Computed values

Compound; Case; Functional; Density of states within about 0.2 eV of the Fermi energy [states/eV per atom]; Average Fermi velocity [10⁵ m/s]
3R-TaSe2; at 4 GPa; r2SCAN+rVV10; 0.744; 2.923